DFT results

- aluminium orthophosphate in I-4, No. 82: hybrid DFT (HSE06) calculated electronic band gap 7.79 eV [lab value: AlPO4 (phase not stated): optical gap 8.1 eV]
- CrHfAs in Pnma, No. 62: DFT-PBEsol rigidity modulus 86 GPa, elastic modulus (E) 218 GPa
- AlBe2CuFe2 in P4/mmm, No. 123: DFT (r2SCAN) K0 144 GPa
- selenious anhydride in Pbcm, No. 57, spin-unpolarized: r2SCAN+rVV10 K0 31 GPa